Simulation summary

With transition-state theory on optB88-vdW//r2SCAN+rVV10, we obtain for HfCl4 adsorbed on a full inhibitor layer of acetic acid (bound by AcOH → C2H3O2* + ½ H2; 7.2 per nm²), less one molecule per cell, on bare Pt(111) slab (1.67 nm² cell, gas at 10 Pa) (remark: not checked against measurements; with estimated vibrations) a log10 of the equilibrium fractional coverage by the intact molecule at 250 °C, ignoring reactions of -3.4.
With optB88-vdW//rev-vdW-DF2, we obtain for the reaction Rh(C2H4)(Cp)* → Rh(Cp)* + C2H4* on Al/Rh-terminated RhAl(110) (remark: the same calculation in rev-vdW-DF2 missed its lab check; no saddle, as the path falls straight to the products) an E_max(proposed path) − E(adsorbed reactant) of 0.56 eV.
Calculations on V2B3 (#63) (r2SCAN structure, axes c < a < b) with PBEsol + Boltzmann transport with a constant mean free path (remark: not checked against measurements) yield a transverse orbital magnetoresistance Δρ/ρ at Bλ = 100 T nm (averaged over three axes) of 2.0 %, a transverse orbital magnetoresistance Δρ/ρ at Bλ = 1000 T nm (averaged over three axes) of 46 %, a longitudinal orbital MR (three-axis average, field × mean free path = 100 T nm) of 1.1 % and a longitudinal orbital MR (three-axis average, field × mean free path = 1000 T nm) of 18 %.
With r2SCAN ΔSCF, we obtain for a Zn atom (neighbours O at 1.91, 1.92, 1.96 and 1.97 Å; nearest metal Ga at 2.83 Å) in amorphous InGaZnO4 of low density (5.53 g/cm³) (defect-free, quenched sample 1) (remark: not checked against measurements; a learned potential made the glass) a Zn 2p core-level binding energy shift relative to the Zn average in the defect-free film of -0.28 eV.